Computed values

zinc-blende indium monoarsenide (F4̄3m), Au_In center, neutral charge state, spin magnetic moment 2 μ_B | PBEsol (partly with r2SCAN force constants) + T-matrix and Boltzmann transport (remark: the same calculation in r2SCAN missed its lab check; leaves out scattering by the defect's spin or reorientation; from a small supercell, whose images affect the defect strongly; the host's gap nearly or wholly closes in this functional) | κ_ph (T = 300 K, n_def = 1 × 10¹⁷ cm⁻³): 20.7 W m⁻¹ K⁻¹ | κ_L at 300 K with 1 × 10¹⁸ defects/cm³: 20.1 W m⁻¹ K⁻¹ | lattice thermal conductivity κ_l (300 K, 1e19 defects/cm³): 16.7 W m⁻¹ K⁻¹ | κ_ph (T = 300 K, N_def = 1 × 10²⁰ cm⁻³): 9.45 W m⁻¹ K⁻¹ | phonon thermal conductivity at 300 K and a defect density of 1 × 10²¹ cm⁻³: 3.96 W m⁻¹ K⁻¹
amorphous Ga-Zn mixed oxide with a molar Ga-to-Zn ratio of 2:1, O atom (bonded to 2 Ga and 1 Zn at 1.84 to 2.04 Å), defect-free quenched configuration #5 | DFT (r2SCAN) (remark: such values missed their lab check; a learned potential made the glass) | oxygen-17 quadrupolar coupling C_Q: 4.92 MHz | quadrupolar asymmetry: 0.51
gaseous AsHBr2, name: dibromoarsine | binary-encounter-Bethe (BEB) theory on G0W0 levels//ωB97X-D3(BJ) (remark: not checked against measurements) | total cross section for ionization by electron impact at 100 eV: 12.0 Å² | total cross section for ionization by electron impact at 200 eV: 8.82 Å² | total cross section for ionization by electron impact at 500 eV: 4.87 Å² | total cross section for ionization by electron impact at 1000 eV: 2.87 Å²
V_N carrying 2 extra H atoms near the Si₃N₄/Si(001) heterointerface, within non-crystalline Si₃N₄, 2.1 Å from interface no. 1 | hybrid DFT (HSE06) (remark: one site in one model; the defect moves or rebonds away from this site; includes a wider rearrangement of the stack; not checked against measurements) | binding energy (positive if bound) relative to 2 separate atoms of interstitial H 4.3 Å into the amorphous Si3N4 (Fermi level at mid-gap of Si): 0.74 eV | binding energy (positive if bound) relative to 2 separate atoms of interstitial H 4.3 Å into the amorphous Si3N4 (Fermi level at the CBM of Si): 2.99 eV
InN (space group P63mc) doped with 2.0×10²¹ cm⁻³ Te (6.25% of the N sublattice), neutral dopants in a periodic supercell, undoped r2SCAN lattice parameters, without SOC | TASK on r2SCAN geometries (remark: not checked against measurements) | ΔE on doping of the lowest split VBM level: -0.282 eV | spectral weight carried by the lowest component of the split valence band maximum: 23 % | energy shift upon doping of the second-lowest component of the split valence band maximum: 0.180 eV | spectral weight carried by the second-lowest component of the split valence band maximum: 62 %
amorphous multicomponent oxide with In, Ga and Zn cations in a mole ratio of 1:3:2, Zn atom (bonded to 4 O; 3.43 Å from the defect) at interstitial H (charge -1; as H on metal; nearest metals Zn at 1.8 Å, In at 2.0 Å, Zn at 2.6 Å, Ga at 2.8 Å and Ga at 2.9 Å) | DFT (r2SCAN) (remark: such values missed their lab check; a learned potential made the glass; usually not the lowest form at this charge) | ⁶⁷Zn C_Q: 16.7 MHz | quadrupolar asymmetry: 0.25
the reaction HCHO* → HCO* + H* on Ru(0001) precovered with 1.3 PhEt per nm², 1.59 nm² cell, PhEt: ethylbenzene | RPBE//rev-vdW-DF2 (remark: any barrier to entering the layer is left out) | E_TS − E(gas-phase reactant): -0.43 eV
the reaction chd* → cyclo[CH2CHCHCHCHCH]* + H* on Mo(110) precovered with 2.3 (EtCp) per nm², 1.75 nm² cell, chd: 1,3-cyclohexadiene | rev-vdW-DF2 (remark: this method missed its lab check on clean surfaces' barriers; the clean surface's cell may differ in width) | E_TS(covered) − E_TS(clean), both relative to the gas phase: 1.48 eV
5-layer stack of InSe in AbbA BccB AbbA BccB CaaC stacking, stacking written from the bottom layer up, anion sites capitalized | DFT (LDA) (remark: not checked against measurements) | difference in mean electrostatic potential at the atomic sites (layer 2 minus layer 1, counted from the bottom): 4.3 mV | difference in mean electrostatic potential at the atomic sites (layer 3 minus layer 2, counted from the bottom): 23.2 mV | difference in mean electrostatic potential at the atomic sites (layer 4 minus layer 3, counted from the bottom): -16.6 mV | difference in mean electrostatic potential at the atomic sites (layer 5 minus layer 4, counted from the bottom): -34.5 mV
zinc-blende aluminium arsenide, Hᵢ–C_As, charge 0, C3v symmetry, local vibrational mode: the 6th highest of 9, mostly of atoms other than the defect's H and C, 2-fold degenerate, in a phonon gap | DFT (r2SCAN) | highest single-atom kinetic energy fraction of the mode among 3 Al neighbors at 2.02 Å from the defect C atom: 0.24 | proportion of the vibrational mode's kinetic energy carried by an Al neighbour 2.02 Å away from the C of the defect (2nd greatest share of 3 such neighbours): 0.22 | kinetic energy distribution (KED) fraction for the 3rd most contributing of 3 Al atoms located 2.02 Å from the defect C: 0.19 | squared amplitude of the normalised mass-weighted eigenvector on a nearby As atom (highest value among 3 such atoms): 0.05 | squared amplitude of the normalised mass-weighted eigenvector on a nearby As atom (2nd largest value among 3 such atoms): 0.04 | mode kinetic energy fraction on the 3rd-largest contributor of 3 nearby As atoms: 0.04
amorphous Si₄₀C₄₄H₆₀ (SiC:H, [H] = 42 at.%), reaction Si-CH3 + HBr → Si-Br + CH4 of one molecule with one Si-CH3 bond, a single Si–C bond of 1.87 Å picked for a low-lying TS, where the attacked Si has 1 H and 3 C neighbours and the leaving C has 3 H and 1 Si, inclined at 107°, 112° and 114° to the bond | r2SCAN+rVV10 (remark: the glass is a bond-switching model) | calculated band gap at Γ of the host cell before the molecule is added: 2.92 eV | calculated E_g (supercell, Γ, pre-reaction complex): 2.93 eV | calculated product-state energy gap of the cell at the Gamma point: 2.89 eV
the reaction Al(acac)(CH3)2* → Al(acac)(CH3)* + CH3* on Rh(100), acac: acetylacetonate | rev-vdW-DF2 (remark: this method puts whole depositions too far uphill) | ΔE_rxn (species adsorbed separately): -0.66 eV
Pd2Al3 (P-3m1), free-standing 0.42 nm thick (11-20) film, 2 atomic layers, 300 K, current along [0001] | DFT (r2SCAN) (remark: not checked against measurements) | ballistic conductance per unit width at E − E_F = -0.2 eV: 5.26 G₀/nm | ballistic conductance per unit width at E − E_F = -0.1 eV: 5.58 G₀/nm | ballistic conductance per unit width at E − E_F = +0.1 eV: 4.70 G₀/nm | ballistic conductance per unit width at E − E_F = +0.2 eV: 4.13 G₀/nm
MoP (molybdenum monophosphide) (P6̄m2), bismuth diffusing by the vacancy mechanism, replacing phosphorus, with a phosphorus-site vacancy as its partner | DFT (r2SCAN) (remark: not checked against measurements) | solute–vacancy binding energy (positive = attractive): 0.18 eV
glassy SiO_x at x = 1.5 (Si₄₄O₆₆ structural model), one triplet O2 molecule, at one cell's bottleneck, in a ring of 7 Si and 5 O atoms, centred 1.99 Å from the nearest atom of the undisturbed glass, closest contact O to O 2.43 Å, at the transition state | r2SCAN+rVV10 (remark: the glass is a bond-switching model; the search can miss sites where the gas takes an electron or reacts) | largest harmonic wavenumber of the guest species with the host immobilized: 1590 cm-1 | 2nd highest harmonic vibrational wavenumber of the guest in the rigid glass: 290 cm-1 | 3rd highest harmonic frequency from the guest-only partial Hessian: 250 cm-1 | 4th highest harmonic frequency of the guest (host atoms fixed): 190 cm-1 | 5th highest harmonic frequency of the guest (host atoms fixed): 150 cm-1
loss of one H atom from adsorbed NH₃ to the Ir(111) surface, leaving NH₂* and H*, at a CO precoverage of 7.8 per nm², lateral cell area: 1.03 nm² | optB88-vdW//rev-vdW-DF2 (remark: not checked against measurements; the layer rearranges into a higher form than its reference, and a lower one may exist) | ΔE_rxn (species adsorbed separately): 0.43 eV
bare wz-ZnO(101̄0), ligand transfer O* + WOF4 → O-WOF3* + F*, which hands F to a top Zn atom (originally bonded to 3 O), A = 1.34 nm² per surface cell | ωB97M-V//r2SCAN+rVV10 (remark: not checked against measurements) | adsorption energy before reaction (negative if bound): -2.56 eV | reaction energy from the separated reactants to the product: -2.27 eV | minimum ΔE_rxn over the sites sampled (separated reactants → product): -2.35 eV
an extra Bi atom in amorphous Ru50Ta50, relaxed from the largest voids, mean over sites | DFT (r2SCAN) (remark: not checked against measurements; a learned potential made the glass) | formation energy in the Bi-rich limit (bulk Bi reference): 2.40 eV
thermal atomic layer deposition of Ni₂Si by sequential exposure to Ni(PF₃)₄, SiCl₄ and H₂ on the Ni-terminated (100) surface of δ-Ni₂Si (lattice parameters b < a < c), doses: 10 Pa for 2 s then 100 Pa for 10 s then 100 Pa for 10 s, with 5 s purges | a mean-field microkinetic model on r2SCAN+rVV10//rev-vdW-DF2 (worse than guessing on published processes) (remark: this model missed its lab check; growth from the precursor alone may be false; unlimited, CVD-like growth from an endless supply of gas; the precursor alone deposits more if its residues can form a compound; not yet steady) | net number of Ni atoms deposited per unit area per cycle at 400 °C: 1.7 atoms/nm² | net number of Si atoms deposited per unit area per cycle at 400 °C: 0.82 atoms/nm²
Cu(dmap)2* → Cu(CH₃N(CH₃)CH₂CH(CH₂)O)(dmap)* + H*, θ-CuAl₂(001) (Al-terminated), 2.7 CH₃CH(CH₂)CH₃ nm⁻² precoverage, 1.83 nm² cell, dmap: 1-dimethylamino-2-propoxide | harmonic transition-state theory on rev-vdW-DF2 (remark: this method missed its lab check on clean surfaces' barriers; the surface itself rearranges; the layer rearranges into a higher form than its reference, and a lower one may exist; the search may have missed a lower arrangement of the layer; may be too fast, as any rise to the separated fragments isn't counted) | lg(k_fwd/s⁻¹) at 200 °C: -4.4 | lg(k_fwd/s⁻¹) at 300 °C: -1.4 | lg(k_fwd/s⁻¹) at 400 °C: 0.7
HfF₄ (1̄11), reaction Hf* + F* + Si(CH3)3(OCH3)(g) → Hf(OCH3)* + SiF(CH3)3(g) at a top Hf atom (originally bonded to 6 F), A = 1.78 nm² per surface cell | ωB97M-V//r2SCAN+rVV10 (remark: not checked against measurements) | ligand-uptake reaction energy: -0.47 eV
AlN(0001) with its top Al layer fully capped by OH and H₂O in a 3:1 ratio, Cl atom (no bond to the surface; accepting 3 H bonds from O) of reacted HCl (split into Cl (with no bond to the surface) and H (on O)), 1.00 nm⁻² coverage | r2SCAN ΔSCF on r2SCAN+rVV10 geometries (remark: its lab check passed, but had no case like this; the slab has an unscreened polarization field; the surface is metastable, as it has a lower form; the slab's own field lowers the top's lines by roughly 0.55 eV against the substrate's; other products may be lower) | BE(Cl 2p3/2) relative to E_vac of the surface prior to adsorption (single-line experimental calibration): 202.62 eV
4H-carborundum (P6₃mc), Rhᵢ center, 4H polytype, charge +2, spin 1/2, about Cs symmetry, nucleus: C with 4 Si at 1.88 to 1.99 Å and 1 Rh at 2.32 Å, 2.32 Å from the atom with the most spin | r2SCAN on HSE06 geometries | Voronoi atomic spin population ρ: 0.115 electrons
missing silicon atom with 4 added H near the interface of amorphous SiO₂ on amorphous InGaZnO₄, within non-crystalline SiO₂, 1.8 Å from interface no. 1 | hybrid DFT (HSE06) (remark: one site in one model) | spin-only total magnetic moment of the supercell, charge state +1: 1 μB | largest Hirshfeld atomic magnetic moment, on O, in charge state +1: 0.59 μB
In-substituted GaN in the layered hexagonal phase, kept flat, with In at 16.7% cation-site occupancy, epitaxially strained to the (0001) plane of the wurtzite phase at -1% biaxial strain, single Ga₄₀In₈N₄₈ SQS | r2SCAN+rVV10 | mean atomic charge of Ga from Bader analysis: 1.67 e | mean atomic charge of In from Bader analysis: 1.64 e | mean atomic charge of N from Bader analysis: -1.67 e
hydroxylated monoclinic HfO2(-111), with 2.3 terminal OH and 2.3 bridging OH per nm², surface Hf atom (bonded to 6 O, and to F of the adsorbate; 1.6 Å below the adsorbate-free surface's top heavy atom; one of 2 alike) beside intact adsorbed TaF5, coverage 0.76 per nm² | HSE06 ΔSCF on r2SCAN+rVV10 geometries (remark: its lab check passed, but had no case like this; partly dissociated, with a bond stretched by over 18%; a bond of the surface opens; less sure for a transition metal in a compound) | ΔBE(Hf 4f7/2) vs. the substrate peak: 0.43 eV
alpha-quartz silicon(IV) oxide (P3₂21), P_Si–Ga_Si, charge +1, spin 1/2, about C1 symmetry, nucleus: Si with 4 O at 1.59 to 1.69 Å, 1.69 Å from the atom with the most spin | DD-PBE0 on HSE06 geometries (remark: HSE06, which gave the structure, may spread the hole too far; the isotropic part lacks core polarization) | isotropic HFCC of ²⁹Si: 30.2 MHz | anisotropic ²⁹Si hyperfine constant b (A∥ = a + 2b): -0.68 MHz
hydroxylated anatase TiO₂(001), OH_t density = 4.7 nm⁻² (t = terminal), reaction O-Ti(OiPr)3* → O-TiH(OiPr)2* + Me2C=O (β-hydride elimination; following O-H* + Ti(OiPr)4 → O-Ti(OiPr)3* + iPrOH; the grafted Ti is bonded to one O and one OH of the surface), lateral cell area of 1.28 nm² | r2SCAN+rVV10 (remark: not checked against measurements) | energy of reaction to the separated products: 2.68 eV | reaction energy to separated products at the most favorable site found: 2.18 eV | reaction energy, final state = products on the surface before desorption: 1.95 eV | desorption energy of the volatile product: 0.73 eV
otherwise H-covered Si(001)-2×1, reaction F* + H* → HF(g) (recombinative desorption) at facing atoms of two dimer rows (Ge-F and Ge-H), 2.36 nm² cell | transition-state theory on RPBE//r2SCAN+rVV10 (remark: r2SCAN+rVV10 missed its lab check on barriers; a state with two lone dangling bonds may have a lower, spin-polarized form) | log₁₀[k(400 °C)/s⁻¹] for the barrier-crossing step: -0.4 | log₁₀[k(600 °C)/s⁻¹] for the barrier-crossing step: 2.7 | log₁₀[k(800 °C)/s⁻¹] for the barrier-crossing step: 4.7 | log₁₀[k(1000 °C)/s⁻¹] for the barrier-crossing step: 6.1
initially bare α-Al2O3(0001), after adsorbing 7.3 HF per nm², reaction HF(g) → HF(surface, split or whole), 1.37 nm² cell | HSE06//r2SCAN+rVV10 (remark: not checked against measurements; a rebuilt layer, which a real surface needn't reach) | mean reaction energy between 5.1 nm⁻² and this coverage: -1.68 eV
hydroxylated rutile SnO₂(110) with 4.7 on-top OH and 4.7 bridging OH per square nanometre, reaction O-H* + Ti(NMe2)4 → O-Ti(NMe2)3* + HNMe2 (first ligand exchange), lateral cell area of 1.29 nm² | r2SCAN+rVV10 (remark: this method missed its lab check on barriers; no saddle was found; sensitive to the slab's thickness; the barrier from the intact adsorbed state is unknown) | activation barrier from the start of the path: 0.00 eV
amorphous multicomponent oxide with In, Ga and Zn cations in a mole ratio of 1:4:1, Ga atom (bonded to 4 O; 3.57 Å from the defect) at an O vacancy holding two H (charge +2; as one H on metal and a hydroxyl; the missing O was bonded to 2 Ga and 1 Zn; nearest metals Ga at 1.8 Å, Ga at 1.9 Å, Zn at 2.6 Å, Ga at 2.9 Å and Ga at 3.7 Å) | DFT (r2SCAN) (remark: such values missed their lab check; a learned potential made the glass) | ⁷¹Ga C_Q: 19.1 MHz | quadrupolar asymmetry: 0.71